SiMe3(NEt2) adsorbed on Mo(110), with half a layer of O in threefold hollows (2×1), coverage 0.89 per nm², intact; rev-vdW-DF2 (remark: not checked against measurements); adsorbate binding energy E_b (more negative = stronger binding): -0.83 eV
OH adsorbate on a bare β-Ga2O3(010) slab, associative (non-dissociative) adsorption at 0.73 nm⁻²; RPBE-D3//r2SCAN+rVV10 (remark: not checked against measurements; the gap nearly closes, so it's sensitive to the cell and method; the surface is metastable, as it has a lower form); adsorbate binding energy E_b (more negative = stronger binding): -3.13 eV
SiMe2Cl2 adsorbed on fluorinated α-Al2O3(0001), with 15.3 bridging F per nm², coverage 0.73 per nm², intact; rev-vdW-DF2//r2SCAN+rVV10 (remark: not checked against measurements); adsorbate binding energy E_b (more negative = stronger binding): -0.29 eV
Al(Me-amd)Cl2 on CoAl(110) terminated by both Al and Co, Me-amd: N,N'-dimethylacetamidinate; RPBE//rev-vdW-DF2 (remark: the same calculation in rev-vdW-DF2 missed its lab check); adsorption energy ΔE_ads (exothermic negative): 0.03 eV; formation energy relative to Al(s), CH4(g), NH3(g), HCl(g) and H2(g): 2.03 eV
MoF6 adsorbate on a tetragonal MoSi2(112) slab with Si termination and a pre-existing Si adlayer of 16.9 atoms/nm², cell cross-section 1.24 nm^2; RPBE//rev-vdW-DF2 (remark: the same calculation in rev-vdW-DF2 missed its lab check on clean surfaces; the layer rearranges into a lower form than its reference; the layer has a lower arrangement that the search missed); adsorption energy ΔE_ads (exothermic negative): -1.80 eV
acetone adsorbed on dried amorphous SiO2, with strained, exposed Si and 1.4 free OH per nm², coverage 0.69 per nm², intact; HSE06-D3//r2SCAN+rVV10 (remark: the same calculation in r2SCAN+rVV10 missed its lab check; one small patch, and a learned potential made the glass; the surface is metastable, as it has a lower form; at best metastable, as a reacted form is lower in r2SCAN+rVV10); adsorbate binding energy E_b (more negative = stronger binding): -1.36 eV
NEt3 adsorbed on β-Si3N4(0001) with 6.0 F and 6.0 NH per nm², associative (non-dissociative) adsorption at 0.67 nm⁻²; rev-vdW-DF2//r2SCAN+rVV10 (remark: not checked against measurements); adsorbate binding energy E_b (more negative = stronger binding): -0.52 eV
Si3H8 surface species on a Mo3Si(110) slab with silicon termination; rev-vdW-DF2 (remark: this method missed its lab check); adsorption energy ΔE_ads (exothermic negative): -2.16 eV; ΔE_f [SiH4(g)/H2(g) reference]: -2.00 eV
Ti(NMe2)4 adsorbed on Si0.5Ge0.5(100)-(2×1), with one H on each dimer atom, associative (non-dissociative) adsorption at 0.82 nm⁻²; RPBE-D3//r2SCAN+rVV10 (remark: not checked against measurements; one random arrangement of the alloy); adsorbate binding energy E_b (more negative = stronger binding): -0.63 eV
WF6 adsorbed on hydroxylated hexagonal La2O3(0001), with 10.0 OH per nm², coverage 0.83 per nm², intact; r2SCAN+rVV10 (remark: not checked against measurements; partly dissociated, with a bond stretched by over 18%; one of several forms of this termination; the surface is metastable, as it has a lower form; a bond of the surface opens); adsorbate binding energy E_b (more negative = stronger binding): -3.71 eV
BF3 adsorbed on Si(100)-(2×1) with one NH2 and one H per dimer, all NH2 on the same side of the row, associative (non-dissociative) adsorption at 0.85 nm⁻²; HSE06-D3//r2SCAN+rVV10 (remark: not checked against measurements); adsorbate binding energy E_b (more negative = stronger binding): -1.35 eV
SiH4 adsorbed on GaN(10-10), with one OH on each top Ga and one H on each top N, coverage 1.01 per nm², intact; RPBE-D3//r2SCAN+rVV10 (remark: not checked against measurements); adsorbate binding energy E_b (more negative = stronger binding): -0.30 eV